First-principles data

crystal  case  method  remark  oxygen-17 quadrupolar coupling C_Q [MHz]
amorphous InGaZnO4 quenched at 270 K/ps  O atom (bonded to 1 In, 1 Ga and 1 Zn; 2.80 Å from the defect) at an O vacancy (charge 0; the missing O was bonded to 2 In and 1 Ga; nearest metals In at 1.0 Å, In at 2.2 Å, Ga at 2.9 Å, Ga at 3.4 Å and Zn at 3.7 Å)  LAK on r2SCAN geometries  such values missed their lab check; a learned potential made the glass; the structure isn't a minimum in HSE06  4.91